First-principles data

Within PBE0-D3(BJ), gaseous Ge(iPr-fmd)2 (iPr-fmd: N,N'-diisopropylformamidinato) is found to have a shortest Ge-N distance (centre to ligand) of 1.948 Å, a longest Ge-N distance (centre to ligand) of 2.551 Å, an intrinsic atomic orbital charge on the central Ge of 0.57 e and a Bader charge on the central Ge of 1.18 e.

gaseous Ge(iPr-amd)2 (iPr-amd: N,N'-diisopropylacetamidinato) was studied in PBE0-D3(BJ), where its shortest Ge-N distance (centre to ligand) equals 1.996 Å, its longest Ge-N distance (centre to ligand) equals 2.278 Å, its intrinsic atomic orbital charge on the central Ge equals 0.55 e and its Bader charge on the central Ge equals 1.18 e.